Computed values

PBEsol ΔSCF on r²SCAN+rVV10 geometries predicts that a surface O atom (bonded to Si, and to Hf of the adsorbate; 3.3 Å below the adsorbate-free surface's top heavy atom) beside the adsorbed product of the step O-H* + HfCl4 → O-HfCl3* + HCl on α-cristobalite SiO2(101) with 2.4 OSiMe3 and 2.4 OH per nm² (coverage 0.61 per nm²) (remark: its lab check passed, but had no case like this; one of several forms of this termination; the product may have lower forms) has an EB(O 1s) (adsorbate-free surface E_vac = 0, calibrated to one experimental line) of 536.82 eV and an O 1s CLS relative to the substrate component of -0.40 eV.